compound  symmetry  theory  calculated band gap [eV]
La2Ti2SiO9  C2/m  hybrid DFT (HSE06)  4.37